Calculated properties

With ωB97X-D3(BJ), we obtain for gaseous HCOF⁻ (doublet, anion of: formyl fluoride) (remark: the ion is at best metastable) a C-O internuclear distance of 1.246 Å, a C-H internuclear distance of 1.118 Å, a C-F internuclear distance of 1.515 Å, an angle subtended at C by F and H of 101 °, an angle subtended at C by F and O of 115 ° and an angle subtended at C by H and O of 121 °.
Calculations on KHg2 (Imma) (r2SCAN structure, axes a < b < c) with HSE06 + Boltzmann transport with a constant mean free path (remark: the same calculation in r2SCAN missed its lab check) yield an apparent carrier concentration from the magnitude of the mean Hall coefficient at 295 K of 2.88 ×10²² cm⁻³ and a Hall-effect mobility at 295 K per nm of carrier mean free path of 1.20 cm² V⁻¹ s⁻¹.
With a mean-field microkinetic model on r2SCAN+rVV10//rev-vdW-DF2 (worse than guessing on published processes), we obtain for thermally driven ALD of Rh on Rh(211) with rhodium 2,4-pentanedionate, Rh(C5H7O2)3, followed by HCOOH (doses: 10 Pa for 2 s then 100 Pa for 10 s, with 5 s purges, acac: acetylacetonate) (remark: this model missed its lab check; every site acts as a step edge in the model; the model has no sink for the precursor's carbon, so any that stays limits growth; the slab's lower magnetic state isn't used) a T$_{min}$ of the ALD window (scan range 50–400 °C) of 350 °C.
With r2SCAN ΔSCF on r2SCAN+rVV10 geometries, we obtain for a C atom (in C5HF6O2; bonded to O and 2 C; one of 2 alike) of reacted hexafluoroacetylacetone (enol) (split into C5HF6O2 (on Hf) and H (on O)) on bare ($\bar{1}$11) surface of monoclinic HfO$_2$ (coverage 0.76 × 10¹⁴ cm⁻²) (remark: not checked against measurements; other products may be lower) an initial-state part of the C 1s shift (relative to C bonded to O and 2 C in gaseous Hhfac, 1.23, 1.43 and 1.54 Å from its heavy neighbours) of 0.10 eV.
With B3LYP-D4/C-PCM with no outer waters, we obtain for the Cu(C$_6$H$_5$O$_7$)(OH)(H$_2$O)²⁻ ion in water solution (distorted square pyramidal, doublet, ligand bound by 1 alcohol OH and 2 carboxyl O, protonated at coordinated alcohol O; ligand, in any protonation state: citrate) a bond length r(O-H) at the H bearing the most positive charge of 0.971 Å, a vibrational zero-point energy of 406.2 kJ mol⁻¹ and a coordination number of Cu of 5.
With ωB97M-V/C-PCM//B3LYP-D4 with no outer waters, we obtain for the aqueous half-reaction [VOF4(OH)]²⁻ + H⁺ + e⁻ ⇌ [VOF4]²⁻ + H2O (remark: the same calculation in ωB97M-V/SMD missed its lab check) a standard reduction potential vs. SHE of 1.52 V.
With rev-vdW-DF2, we obtain for silicon incorporated at one Al lattice site 4.0 Å beneath the Al$_3$Ta(110) surface (Al-terminated) a vertical offset of Si above the highest atoms of the clean substrate of -3.99 Å, a Si displacement from the ideal lattice site of 0.02 Å, a shortest Si–Ta distance of 2.61 Å, a shortest Si–Al distance of 2.88 Å, a Si Bader charge of -0.96 e and a largest shift in a host atom's position of 0.12 Å.
With HSE06//r2SCAN+rVV10, we obtain for the removal of one surface atom as GaF3(g) on GaN(0001) (initially 0.75 ML OH + 0.25 ML H$_2$O filling the Ga top sites) with 5.7 F atoms per nm² in place of OH (surface area of 1.05 nm² per cell) (remark: not checked against measurements; an upper bound; the polar slab has an unscreened field; the starting surface has a lower form) a ΔE$_{removal}$ at the most favorable site found, with any ligands drawn from the surface of 6.11 eV.
Calculations on the reaction hfac* + NH3* → Hhfac* + NH2* on Cu(111) (Hhfac: hexafluoroacetylacetone (enol), hfac: hexafluoroacetylacetonate) with harmonic transition-state theory on RPBE//rev-vdW-DF2 (remark: a lower minimum lies just before the saddle) yield a log₁₀(k$_1$/s⁻¹), forward step, per site with θ = 1 for each adsorbed reactant, T = 200 °C of 5.1, a log₁₀(k$_1$/s⁻¹), forward step, per site with θ = 1 for each adsorbed reactant, T = 300 °C of 6.3 and a log₁₀(k$_1$/s⁻¹), forward step, per site with θ = 1 for each adsorbed reactant, T = 400 °C of 7.0.
Calculations on gaseous SiF3(StBu)⁻ (doublet, in loosely held pieces, anion of: (tert-butanethiolato)trifluorosilane) with ωB97X-D3(BJ) yield a zero-point energy of 3.506 eV.
With r2SCAN, we obtain for nitrogen incorporated in place of oxygen in an amorphous oxide of In, Ga and Zn in the atomic ratio 1:2:1 (O site originally coordinated by two Ga at 1.84 and 1.87 Å and one Zn at 2.33 Å) (remark: a learned potential made the glass; not checked against measurements, and a related check on crystals missed; one site in one model) an incorporation energy of ½N$_2$ into the O vacancy (initial charge 0, final charge -1, Fermi energy at the CBM, negative if exothermic) of 0.37 eV and an incorporation energy of ½N$_2$ into the O vacancy (initial charge +2, final charge -1, Fermi energy at the CBM, negative if exothermic) of 0.65 eV.
Calculations on a Cl atom (bonded to Si of the surface) of reacted atomic Cl (bonded to the surface, from which CH3 came loose) on amorphous SiO$_2$ bearing 4.1 silicon-bound CH$_3$ groups per square nanometer (coverage 0.69 × 10¹⁴ cm⁻²) with HSE06 ΔSCF on r2SCAN+rVV10 geometries (remark: not checked against measurements; one small patch, and a learned potential made the glass; other products may be lower) yield a Cl 2p3/2 binding energy shift relative to Cl bonded to H in gas-phase HCl of -2.44 eV.
Calculations on polar orthorhombic (Pca21) HfO2 with C on 6.25% of the cation sites (stress-free, one quasi-random Hf30C2O64 cell, uniform polarization reversal with oxygen crossing the cation planes, through Pbcm) with r2SCAN+rVV10 (remark: this method missed its lab check; real films switch at far lower fields) yield a forward-switching intrinsic E$_c$, from the steepest gradient of the energy–polarization path of 32.9 MV/cm and a backward intrinsic coercive field (maximum-slope estimate from the switching path) of 31.3 MV/cm.
With DD-RSH-CAM, we obtain for a Cu interstitial (Cu$_\text{i}$) in ordered Hf$_{0.5}$Zr$_{0.5}$O$_2$ (P2$_1$, no. 4) (chemically ordered alloy) (remark: a lower state may be missing; the carriers may be the host's own; less sure for a partly filled d or f shell; this method missed its lab check) a (3+/2+) triple donor level above the valence band of 0.87 eV, a (3+/2+) triple donor level below the conduction band of 5.87 eV, a (2+/+) double donor level above the valence band of 3.54 eV, a (2+/+) double donor level below the conduction band of 3.20 eV, a (+/-) transition level above the valence band of 5.40 eV and a (+/-) transition level below the conduction band of 1.34 eV.
With PBEsol, we obtain for monoclinic (P21/c) ZrO2 with Cd on 3.12% of the cation sites and compensating vacancies on 1.56% of the O sites (stress-free, one quasi-random Zr31CdO63 cell) a one third of the trace of the static dielectric tensor at fixed strain of 20.4, a minimum principal static dielectric constant (clamped, constant strain) of 16.9, an intermediate principal component of the static permittivity tensor (clamped) of 21.5 and a highest principal static relative permittivity at constant strain of 22.9.
With RPBE//rev-vdW-DF2, we obtain for cyclo[SiSiSi](ads) on Mo(321) (remark: the same calculation in rev-vdW-DF2 missed its lab check; an adsorbate's atoms are at most weakly bonded to each other) a ΔE$_{form}$ (ref. SiH$_4$(g) and H$_2$(g)) of -2.86 eV.
Calculations on the reaction Cu(acac)2* → Cu(acac)* + acac* on Al-terminated θ-CuAl2(001) precovered with 2.7 CH3CH(CH2)CH3 per nm² (1.83 nm² cell, acac: acetylacetonate) with optB88-vdW//rev-vdW-DF2 (remark: the same calculation in rev-vdW-DF2 missed its lab check on clean surfaces' barriers; the surface itself rearranges; the layer rearranges into a higher form than its reference, and a lower one may exist; the search may have missed a lower arrangement of the layer) yield a transition-state level on the energy profile, with the gas-phase reactant as zero of -4.58 eV.
With RPBE//r2SCAN+rVV10, we obtain for the etch step (*Ge)(*GeCl)(*Si)SiCl + HCl(g) → (*Ge)(*GeCl)SiCl2 + *SiH (HCl breaking the Si-Si back bond) on (100)-(2×1) Si$_{0.5}$Ge$_{0.5}$ with one Cl on each dimer atom (surface area of 1.22 nm² per cell) (remark: r2SCAN+rVV10 missed its lab check on barriers; one random arrangement of the alloy) an intrinsic barrier from the adsorbed state of 2.19 eV, an apparent activation barrier relative to the separated reactants of 2.26 eV, a reverse activation barrier, E$_a$,rev of 1.57 eV and an overall barrier height, max(E$_j$ − E$_i$) for state j after state i of 2.26 eV.
With r2SCAN, we obtain for Sc,Ta-codoped polar orthorhombic ZrO$_2$ (Pca2₁) with 3.12% Sc and 3.12% Ta on the cation sites (no applied stress, Zr$_{30}$ScTaO$_{64}$ quasirandom supercell (one configuration), homogeneous reversal via polar-spacer layer interchange) (remark: the same calculation in r2SCAN+rVV10 missed its lab check; another path to the same state is lower; real films switch at far lower fields) a forward-switching intrinsic E$_c$, from the steepest gradient of the energy–polarization path of 12.2 MV/cm and a backward intrinsic coercive field (maximum-slope estimate from the switching path) of 12.1 MV/cm.
With LAK, we obtain for YPd$_5$Al$_2$ (I4/mmm, no. 139) (crystal structure from r2SCAN) a Fermi velocity averaged over the Fermi surface of 7.07 ×10⁵ m/s.
Calculations on the ligand transfer F* + AlCl(CH3)2 → CH3* + AlFCl(CH3), which hands CH3 to a top In atom (originally bonded to 6 F) on InF3(01-12) (1.17 nm² cell) with HSE06-D3(BJ)//r2SCAN+rVV10 (remark: not checked against measurements) yield an adsorption energy of the reactant in the initial state, negative when bound of -2.17 eV, an energy of the separated products relative to the separated reactants of -0.41 eV, a reaction energy from the separated reactants to the adsorbed products, before desorption of -2.01 eV and a desorption energy of the product molecule of 1.60 eV.
Calculations on the reaction AlCl* + 2 F* → AlF2Cl(g) at the added Al atom (originally bonded to 5 F) on α-AlF$_3$(01$\bar{1}$2) + 1 AlF$_3$ (surface area of 1.92 nm² per cell) with rev-vdW-DF2//r2SCAN+rVV10 (remark: not checked against measurements) yield an etch product desorption energy of 2.77 eV.
With PBEsol, we obtain for germanium (Fd$\bar{3}$m, no. 227) ([11$\bar{2}$] shear on (111) at fixed hydrostatic p = 8 GPa, other σ$_{ij}$ relaxed, σ and ε taken with respect to the unsheared state at p) a true stress in shear at 1.4% strain of 0.60 GPa, a true stress in shear at 3.5% strain of 1.44 GPa, a true stress in shear at 7% strain of 2.58 GPa, a true stress in shear at 10.5% strain of 3.38 GPa, a true stress in shear at 14% strain of 3.81 GPa and a true stress in shear at 17.5% strain of 4.08 GPa.
Calculations on the etch step HF(g) → F (on 1 In) + H (on 1 O) (HF splitting its H-F bond, starting over In and O) on amorphous InGaZnO$_4$ slab with an areal density of 6.9 OH per nm² (surface area of 1.16 nm² per cell) with r2SCAN+rVV10 (remark: not checked against measurements; one patch of a glass that a learned potential made; the surface is metastable, as it has a lower form) yield an adsorption energy of the reactant in the initial state, negative when bound of -0.68 eV and a reaction energy with the separated reactants as the zero of energy of -0.89 eV.
Calculations on the Cr–Al complex (Cr$_\text{i}$–Al$_\text{Si}$) in diamond cubic elemental silicon (Fd$\bar{3}$m, no. 227) (charge 0, spin 5/2, about C3v symmetry, nucleus: Si with 4 Si at 2.35 to 2.36 Å, 4.5 Å from the atom with the most spin, mean of 6 alike) with DD-PBE0 on HSE06 geometries yield a site spin magnetisation (Voronoi-cell integration) of 0.011 electrons.
With transition-state theory with Eckart tunneling on PBE0-D3(BJ)//ωB97X-D3(BJ), we obtain for the gas-phase ligand exchange ZrCl4 + SiH2I2 → ZrCl3I + SiH2ClI (remark: not checked against measurements) a log₁₀[k$_∞$(100 °C)/(cm³ molec⁻¹ s⁻¹)] of -24.9, a log₁₀[k$_∞$(200 °C)/(cm³ molec⁻¹ s⁻¹)] of -22.8, a log₁₀[k$_∞$(300 °C)/(cm³ molec⁻¹ s⁻¹)] of -21.3 and a log₁₀[k$_∞$(400 °C)/(cm³ molec⁻¹ s⁻¹)] of -20.3.
With BEEF-vdW + harmonic transition-state theory on rescaled rev-vdW-DF2 geometries and vibrations, we obtain for diffusion of subsurface O toward the Si-terminated Mo$_3$Si(110) surface (O coverage 4.4 atoms/nm² (3 per cell), most weakly bound atom moving from its most stable subsurface site (depth ≤ 2.15 Å) to its most stable surface site, the rest staying adsorbed) (remark: not checked against measurements; a host atom moved far off its site; the saddle leads to a state with a displaced host atom) a log₁₀(k/s⁻¹) at 200 °C of 12.4, a log₁₀(k/s⁻¹) at 300 °C of 12.4 and a log₁₀(k/s⁻¹) at 400 °C of 12.5.
Calculations on the gas-phase reaction Zr(NMe2)3(NEtMe) → Zr(NHMe)(NMe2)3 + C2H4 with r2SCAN-D4//PBE0-D3(BJ) (remark: not checked against measurements) yield a ΔH‡ (298 K), one step of 262.3 kJ mol⁻¹.
Calculations on gaseous RuOI2 (name: diiodooxoruthenium) with B2GP-PLYP-D3(BJ)//ωB97X-D3(BJ) (remark: not checked against measurements; a ground state's spin is unsure) yield an adiabatic ionization energy of 8.56 eV and an EA_adiab of 2.83 eV.
With rev-vdW-DF2, we obtain for the reaction 3/4 NiSi(s) + SiH3Cl(g) → 3/4 NiSi2(s) + 1/4 SiCl4(g) + 3/2 H2(g) (remark: not checked against measurements) an electronic energy change of the reaction, ΔE of -0.20 eV, a reaction free energy at 200 °C with each gas at 1 bar of -0.54 eV, a reaction free energy at 300 °C with each gas at 1 bar of -0.60 eV and a reaction free energy at 400 °C with each gas at 1 bar of -0.66 eV.
Calculations on B substituting for Si at the Σ11 (113)[1-10] symmetric tilt grain boundary in fluorite NiSi2 (one solute atom per 0.72 nm²) with RPBE (remark: not checked against measurements; the solute relaxes over 1 Å off that site) yield an energy of the solute at its most stable segregation site minus that on a substitutional site in bulk NiSi$_2$ of -1.09 eV.
With a collision-limit estimate on ωB97M(2)//PBE0-D3(BJ), we obtain for the gas-phase reaction Al(NHMe)3 → Al(NHMe)2 + NHMe (remark: not checked against measurements) a log10 k$_∞$ (s⁻¹), upper bound, 200 °C of -26.0, a log10 k$_∞$ (s⁻¹), upper bound, 300 °C of -18.1 and a log10 k$_∞$ (s⁻¹), upper bound, 400 °C of -12.5.